Calculated properties

Crystal & Symmetry & System & Functional & Formation energy E$_{f}$ [eV] \\
\hline
Al$_{3}$TiO$_{6}$ & P1 & neutral titanium monovacancy (VTi), titanium-rich environment & r²SCAN+U & 3.71 \\
LiCuIn$_{2}$S$_{4}$ & I$\bar{4}$ & neutral indium monovacancy (VIn), indium-rich environment & r²SCAN+rVV10 & 4.38 \\
TiAl$_{4}$C$_{4}$ & P$\bar{3}$m1 & neutral aluminum monovacancy (VAl), aluminum-rich environment & r2SCAN & 3.13 \\
Ba$_{2}$ZrNbO$_{6}$ & R$\bar{3}$ & neutral zirconium monovacancy (VZr), zirconium-rich environment & r2SCAN & 0.64 \\
Mg$_{3}$InGaO$_{6}$ & R3m & neutral oxygen monovacancy (VO), oxygen-rich environment & r2SCAN & 4.72 \\
Cd$_{2}$AlTaO$_{6}$ & R3 & neutral oxygen monovacancy (VO), oxygen-rich environment & r2SCAN & 4.79 \\
SrIr2 & Fd-3m & neutral Ir vacancy, Ir-rich & r2SCAN & 1.29 \\
CsBa7Bi3Se3 & R3 & neutral Se vacancy, Se-rich & r²SCAN+rVV10 & 4.88 \\
Mg$_{2}$Ni$_{3}$Pt & Cmcm & neutral magnesium monovacancy (VMg), magnesium-rich environment & r2SCAN & 2.16 \\
CaY$_{2}$Te$_{4}$ & R$\bar{3}$m & neutral yttrium monovacancy (VY), yttrium-rich environment & r²SCAN+rVV10 & 6.49 \\
Sr2ScAsO6 & Fm-3m & neutral O vacancy, O-rich & r2SCAN & 4.63 \\
Ca$_{2}$MnPtSi$_{2}$O$_{10}$ & P2/c & neutral oxygen monovacancy (VO), oxygen-rich environment & r2SCAN & 1.88 \\
HgCd$_{3}$Zn$_{2}$Te$_{2}$Se$_{4}$ & P$\bar{4}$m2 & neutral cadmium monovacancy (VCd), cadmium-rich environment & r²SCAN+rVV10 & 2.66 \\
Ca4Al2Sb2Te3 & R-3m & neutral Te vacancy, Te-rich & r²SCAN+rVV10 & 4.50 \\
Zr3AgHg2 & Cmmm & neutral Hg vacancy, Hg-rich & r2SCAN & 2.38 \\
Ti$_{13}$Ta$_{3}$N$_{16}$ & Pm$\bar{3}$m & neutral nitrogen monovacancy (VN), nitrogen-rich environment & r2SCAN & 0.33 \\